The reaction Mo(CO)6 → Mo(CO)5* + CO* at a full inhibitor layer of trichloro(propyl)silane (bound by Si(nPr)Cl3 → SiC3H7Cl2* + Cl*; 1.7 per nm²), less one molecule per cell, on bare TiN(100) (1.78 nm² cell, gas at 10 Pa) was studied in transition-state theory on optB88-vdW//r2SCAN+rVV10 (remark: not checked against measurements; its electronic state is in doubt; the product can fall back, so it assumes a further step that takes 1 s; with estimated vibrations), where its base-10 logarithm of the per-site net rate in s⁻¹ at 150 °C, assuming no competing reactions equals -8.8, its base-10 logarithm of the per-site net rate in s⁻¹ at 250 °C, assuming no competing reactions equals -9.1 and its base-10 logarithm of the per-site net rate in s⁻¹ at 350 °C, assuming no competing reactions equals -10.1. The reaction [C4H10O3P]* + Mo(PhEt)2 → [C4H10O3P]Mo(PhEt)* + PhEt (Mo(PhEt)2 = bis(ethylbenzene)molybdenum) at a full inhibitor layer of butylphosphonic acid (bound by BuPO3H2 + OH* → PC4H10O3* + H2O; 3.4 per nm²) on a-SiO2 with a surface OH coverage of 4.1 per nm² (1.45 nm² periodic slab, gas held at 10 Pa) was studied in transition-state theory on optB88-vdW//r2SCAN+rVV10 (remark: not checked against measurements; from a constrained structure, not a true saddle; one patch of a glass that a learned potential made; the constraint may raise the top; the products lie above the transition state; the separated products may be too high; the slab has a lower form; with estimated vibrations), where its base-10 logarithm of the per-site net rate in s⁻¹ at 250 °C, assuming no competing reactions equals -17.6. The reaction HfCp(NMe2)3 → C11H22HfN3* + H* (by C-H scission; HfCp(NMe2)3 = (cyclopentadienyl)tris(dimethylamido)hafnium) at a full inhibitor layer of butyltrihydroxysilane (bound by Si(nBu)(OH)3 → SiC4H11O3* + ½ H2; 5.1 per nm²), less one molecule per cell, on Ru (0001), bare (1.57 nm² periodic slab, gas held at 10 Pa) was studied in transition-state theory on optB88-vdW//r2SCAN+rVV10 (remark: not checked against measurements; a higher saddle may lie on the way; a product has no bond to the surface, and might desorb; an unconfirmed saddle; assumes that the H is carried off; the reference layer relaxed to a lower form; with estimated vibrations), where its base-10 logarithm of the per-site net rate in s⁻¹ at 150 °C, assuming no competing reactions equals -28.6, its base-10 logarithm of the per-site net rate in s⁻¹ at 250 °C, assuming no competing reactions equals -24.5 and its base-10 logarithm of the per-site net rate in s⁻¹ at 350 °C, assuming no competing reactions equals -21.7. Within transition-state theory on rev-vdW-DF2//r2SCAN+rVV10, the reaction HfCp(OMe)3 → Hf(C5H5)(OMe)2* + OMe* (HfCp(OMe)3 = (cyclopentadienyl)trimethoxohafnium) at a full inhibitor layer of acetylacetone (enol) (bound by Hacac → C5H7O2* + ½ H2; 2.7 per nm²) on bare Cu(111) (1.48 nm² cell, gas at 10 Pa) (remark: not checked against measurements; a product has no bond to the surface, and might desorb; an unconfirmed saddle; the inhibitors move aside, over an unknown barrier; the product can fall back, so it assumes a further step that takes 1 s; with estimated vibrations) is found to have a base-10 logarithm of the per-site net rate in s⁻¹ at 150 °C, assuming no competing reactions of -9.1, a base-10 logarithm of the per-site net rate in s⁻¹ at 250 °C, assuming no competing reactions of -10.5 and a base-10 logarithm of the per-site net rate in s⁻¹ at 350 °C, assuming no competing reactions of -11.4. The reaction MoCl5 → MoCl4* + Cl* at a full inhibitor layer of (dimethylamino)trimethylsilane (bound by SiMe3(NMe2) → SiC3H9* + C2H6N*; 1.1 per nm²) on (2×1) oxygen-covered Mo(110) surface (½ ML in threefold sites) (1.82 nm² periodic slab, gas held at 10 Pa) was studied in transition-state theory on r2SCAN+rVV10 (remark: not checked against measurements; an upper limit; other bonds change too; the inhibitors move aside, over an unknown barrier; with estimated vibrations), where its base-10 logarithm of the per-site net rate in s⁻¹ at 250 °C, assuming no competing reactions equals 4.1, its base-10 logarithm of the per-site net rate in s⁻¹ at 400 °C, assuming no competing reactions equals 4.1 and its base-10 logarithm of the per-site net rate in s⁻¹ at 550 °C, assuming no competing reactions equals 4.0. The reaction C2H5O* + H2O → EtOH + OH* at a full inhibitor layer of ethanol (bound by EtOH → C2H5O* + ½ H2; 5.4 per nm²) on bare Co(0001) (1.47 nm² cell, gas at 10 Pa) was studied in transition-state theory on optB88-vdW//r2SCAN+rVV10 (remark: r2SCAN+rVV10 missed its lab check on layers' densities and losses; includes a rearrangement of the surface; the loss may only thin the layer; the top comes before the co-reactant splits), where its base-10 logarithm of the per-site net rate in s⁻¹ at 150 °C, assuming no competing reactions equals -2.3, its base-10 logarithm of the per-site net rate in s⁻¹ at 250 °C, assuming no competing reactions equals -1.8, its base-10 logarithm of the per-site net rate in s⁻¹ at 350 °C, assuming no competing reactions equals -1.4 and its base-10 logarithm of the per-site net rate in s⁻¹ at 450 °C, assuming no competing reactions equals -1.1. The reaction O-[C10H23Si]* + MoO2Cl2 → O-MoOCl2(O[C10H23Si])* at a full inhibitor layer of (dimethylamino)dimethyl(octyl)silane (bound by SiMe2(nOct)(NMe2) + H* → SiC10H23* + C2H7N; 2.7 per nm²), less one molecule per cell, on a-Al2O3 with a surface OH coverage of 7.2 per nm² (1.11 nm² periodic slab, gas held at 10 Pa) was studied in transition-state theory on HSE06-D3(BJ)//r2SCAN+rVV10 (remark: not checked against measurements; one patch of a glass that a learned potential made; the product can fall back, so it assumes a further step that takes 1 s; the slab has a lower form; with estimated vibrations), where its base-10 logarithm of the per-site net rate in s⁻¹ at 250 °C, assuming no competing reactions equals -6.6, its base-10 logarithm of the per-site net rate in s⁻¹ at 400 °C, assuming no competing reactions equals -8.0 and its base-10 logarithm of the per-site net rate in s⁻¹ at 550 °C, assuming no competing reactions equals -9.4. The reaction C11H26NSi* → C8H17* + C3H9NSi* at a full inhibitor layer of (dimethylamino)dimethyl(octyl)silane (bound by SiMe2(nOct)(NMe2) → SiC11H26N* + CH3*; 1.3 per nm²) on W (110), bare (1.48 nm² supercell) was studied in transition-state theory on optB88-vdW//r2SCAN+rVV10 (remark: r2SCAN+rVV10 missed its lab check on layers' densities and losses; an unconfirmed saddle; faster ways of decomposing weren't searched; the product can fall back, so it assumes a further step that takes 1 s; the products may lie far above their lowest places; the saddle may be that of another motion; with estimated vibrations), where its base-10 logarithm of the per-site net rate in s⁻¹ at 150 °C, assuming no competing reactions equals -0.3, its base-10 logarithm of the per-site net rate in s⁻¹ at 250 °C, assuming no competing reactions equals -0.3, its base-10 logarithm of the per-site net rate in s⁻¹ at 350 °C, assuming no competing reactions equals -0.2 and its base-10 logarithm of the per-site net rate in s⁻¹ at 450 °C, assuming no competing reactions equals -0.2. The reaction Ru(PhEt)(Et-chd) → Ru(PhEt)* + Et-chd (Ru(PhEt)(Et-chd) = (1-ethyl-1,4-cyclohexadiene)(ethylbenzene)ruthenium) on Si(100)-(2×1) with Cl-Si-Si-Cl surface dimers (one Cl per dimer atom) (1.18 nm² periodic slab, gas held at 10 Pa) was studied in transition-state theory on r2SCAN+rVV10 (remark: this method missed its lab check on sticking probabilities; a lower path may exist; a spin crossing wasn't calculated; an electron probably moves on adsorption; crowded by its periodic images), where its base-10 logarithm of the per-site net rate in s⁻¹ at 150 °C, assuming no competing reactions equals -15.2, its base-10 logarithm of the per-site net rate in s⁻¹ at 250 °C, assuming no competing reactions equals -12.3, its base-10 logarithm of the per-site net rate in s⁻¹ at 350 °C, assuming no competing reactions equals -10.4 and its base-10 logarithm of the per-site net rate in s⁻¹ at 450 °C, assuming no competing reactions equals -8.9. Within transition-state theory on ωB97M-V//r2SCAN+rVV10, the reaction Ru(PhEt)(Et-chd·H)* + H2 → Ru(Et-chd·H)(H2)* + PhEt (with further changes of bonds, with the co-reactant's H-H bond parted) on hydroxylated monoclinic ZrO2(-111), with 4.5 bridging OH per nm², carrying the product of O-H* + Ru(PhEt)(Et-chd) → O-Ru(PhEt)(Et-chd·H)* (1.33 nm² cell, gas at 10 Pa) (remark: not checked against measurements; a lower path may exist; an unconfirmed saddle; other bonds change too; the saddle may be that of another motion; with estimated vibrations) is found to have a base-10 logarithm of the per-site net rate in s⁻¹ at 150 °C, assuming no competing reactions of -11.9, a base-10 logarithm of the per-site net rate in s⁻¹ at 250 °C, assuming no competing reactions of -9.1, a base-10 logarithm of the per-site net rate in s⁻¹ at 350 °C, assuming no competing reactions of -7.3 and a base-10 logarithm of the per-site net rate in s⁻¹ at 450 °C, assuming no competing reactions of -5.9. Within transition-state theory on r2SCAN+rVV10, the reaction Mo(PhEt)(PhEt·H)* + H2 → MoH(PhEt)* + PhEt·H2 on β-Si3N4(0001) with 6.0 OH and 6.0 NH per nm², carrying the product of O-H* + Mo(PhEt)2 → O-Mo(PhEt)(PhEt·H)* (1.50 nm² periodic slab, gas held at 10 Pa) (remark: not checked against measurements; a higher saddle may lie on the way; a lower path may exist; the reference surface relaxed to a lower form; the slab has a lower form; the surface rearranged as it relaxed; with estimated vibrations) is found to have a base-10 logarithm of the per-site net rate in s⁻¹ at 150 °C, assuming no competing reactions of -8.6, a base-10 logarithm of the per-site net rate in s⁻¹ at 250 °C, assuming no competing reactions of -6.3, a base-10 logarithm of the per-site net rate in s⁻¹ at 350 °C, assuming no competing reactions of -4.8 and a base-10 logarithm of the per-site net rate in s⁻¹ at 450 °C, assuming no competing reactions of -3.7. Within transition-state theory on optB88-vdW//r2SCAN+rVV10, the reaction O-H* + Hf(NMe2)4 → O-Hf(NMe2)3* + HNMe2 (Hf(NMe2)4 = tetrakis(dimethylamido)hafnium) at a full inhibitor layer of (dimethylamino)dimethyl(3,3,3-trifluoropropyl)silane (bound by SiMe2(C2H4CF3)(NMe2) + H* → SiC5H10F3* + C2H7N; 1.7 per nm²) on a-HfO2 with a surface OH coverage of 6.7 per nm² (1.19 nm² periodic slab, gas held at 10 Pa) (remark: not checked against measurements; a surface atom is drawn up, over an unknown barrier; from a constrained structure, not a true saddle; one patch of a glass that a learned potential made; the top may be a constrained point on the way into the layer; with estimated vibrations) is found to have a base-10 logarithm of the per-site net rate in s⁻¹ at 150 °C, assuming no competing reactions of -5.5, a base-10 logarithm of the per-site net rate in s⁻¹ at 250 °C, assuming no competing reactions of -5.6 and a base-10 logarithm of the per-site net rate in s⁻¹ at 350 °C, assuming no competing reactions of -5.6. Within transition-state theory on HSE06-D3(BJ)//r2SCAN+rVV10, the reaction MoO2(acac)* + H2 → MoHO2* + Hacac on amorphous MoO3 with 4.1 OH per nm² (a model of molybdenum's native oxide), carrying the product of O-H* + MoO2(acac)2 → O-MoO2(acac)* + Hacac (1.46 nm² periodic slab, gas held at 10 Pa) (remark: not checked against measurements; from a constrained structure, not a true saddle; one patch of a glass that a learned potential made; the precursor's own reaction is doubtful; with estimated vibrations) is found to have a base-10 logarithm of the per-site net rate in s⁻¹ at 150 °C, assuming no competing reactions of -17.2, a base-10 logarithm of the per-site net rate in s⁻¹ at 250 °C, assuming no competing reactions of -12.4, a base-10 logarithm of the per-site net rate in s⁻¹ at 350 °C, assuming no competing reactions of -9.2 and a base-10 logarithm of the per-site net rate in s⁻¹ at 450 °C, assuming no competing reactions of -7.0. The reaction O-H* + HfCl4 → O-HfCl3* + HCl on hydroxylated rutile SnO2(110) with terminal and bridging OH at 4.7 and 4.7 per nm² respectively (1.29 nm² periodic slab, gas held at 10 Pa) was studied in transition-state theory on rev-vdW-DF2//r2SCAN+rVV10 (remark: this method missed its lab check on sticking probabilities; sensitive to the slab's thickness), where its base-10 logarithm of the per-site net rate in s⁻¹ at 150 °C, assuming no competing reactions equals 3.8, its base-10 logarithm of the per-site net rate in s⁻¹ at 250 °C, assuming no competing reactions equals 4.1, its base-10 logarithm of the per-site net rate in s⁻¹ at 350 °C, assuming no competing reactions equals 4.0 and its base-10 logarithm of the per-site net rate in s⁻¹ at 450 °C, assuming no competing reactions equals 3.7. The reaction RuCpEt(CO)2 → C9H9O2Ru* + H* (by C-H scission; RuCpEt(CO)2 = dicarbonyl(cyclopentadienyl)(ethyl)ruthenium) on wurtzite CoO(0001) with 5.7 bridging OH per nm² (a model of cobalt's native oxide) (1.40 nm² cell, gas at 10 Pa) was studied in transition-state theory on HSE06-D3(BJ)//r2SCAN+rVV10 (remark: r2SCAN+rVV10 missed its lab check on sticking probabilities; a by-product's leaving isn't counted; a lower path may exist; the product can fall back, so it assumes a further step that takes 1 s; with estimated vibrations), where its base-10 logarithm of the per-site net rate in s⁻¹ at 150 °C, assuming no competing reactions equals -8.1, its base-10 logarithm of the per-site net rate in s⁻¹ at 250 °C, assuming no competing reactions equals -9.4, its base-10 logarithm of the per-site net rate in s⁻¹ at 350 °C, assuming no competing reactions equals -10.3 and its base-10 logarithm of the per-site net rate in s⁻¹ at 450 °C, assuming no competing reactions equals -10.9. The reaction Ru(chd)(CO)3 → C9H7O3Ru* + H* (by C-H scission; Ru(chd)(CO)3 = tricarbonyl(1,3-cyclohexadiene)ruthenium) on disordered RuO2 adlayer on Ru(0001) with surface OH coverage of 3.8 per nm² (model of native RuOx on Ru) (1.57 nm² periodic slab, gas held at 10 Pa) was studied in transition-state theory on optB88-vdW//r2SCAN+rVV10 (remark: r2SCAN+rVV10 missed its lab check on sticking probabilities; a by-product's leaving isn't counted; a lower, reacted state exists; its electronic state is in doubt; one patch of a glass that a learned potential made; the product can fall back, so it assumes a further step that takes 1 s; with estimated vibrations), where its base-10 logarithm of the per-site net rate in s⁻¹ at 150 °C, assuming no competing reactions equals -3.1, its base-10 logarithm of the per-site net rate in s⁻¹ at 250 °C, assuming no competing reactions equals -3.0, its base-10 logarithm of the per-site net rate in s⁻¹ at 350 °C, assuming no competing reactions equals -4.6 and its base-10 logarithm of the per-site net rate in s⁻¹ at 450 °C, assuming no competing reactions equals -6.1.